Computed values

PBE0-D3(BJ) gives the gas-phase reaction MoCl5(NiPr2) → MoCl5 + NiPr2 a Mo-N distance to the leaving ligand in the reactant of 1.933 Å, a total Wiberg-Mayer bond order to the leaving ligand of 1.18, a relaxed force constant of the bond that breaks of 201 N/m, a Bader charge on the leaving ligand in the reactant of -0.01 e and an electronic dissociation energy to unrelaxed fragments of 278 kJ/mol.
PBE0-D3(BJ) gives the gas-phase reaction MoO2(NEtMe)2 → MoO2(NEtMe) + NEtMe a Mo-N distance to the leaving ligand in the reactant of 1.933 Å, a total Wiberg-Mayer bond order to the leaving ligand of 0.92, a relaxed force constant of the bond that breaks of 375 N/m, a Bader charge on the leaving ligand in the reactant of -0.37 e and an electronic dissociation energy to unrelaxed fragments of 359 kJ/mol.
PBE0-D3(BJ) predicts that the gas-phase reaction MoF5(NMe2) → MoF5 + NMe2 has a Mo-N distance to the leaving ligand in the reactant of 1.912 Å, a total Wiberg-Mayer bond order to the leaving ligand of 1.12, a relaxed force constant of the bond that breaks of 390 N/m, a Bader charge on the leaving ligand in the reactant of -0.10 e and an electronic dissociation energy to unrelaxed fragments of 302 kJ/mol.
PBE0-D3(BJ) predicts that the gas-phase reaction MoCl5(NH2) → MoCl5 + NH2 has a Mo-N distance to the leaving ligand in the reactant of 1.928 Å, a total Wiberg-Mayer bond order to the leaving ligand of 1.18, a relaxed force constant of the bond that breaks of 316 N/m, a Bader charge on the leaving ligand in the reactant of -0.21 e and an electronic dissociation energy to unrelaxed fragments of 250 kJ/mol.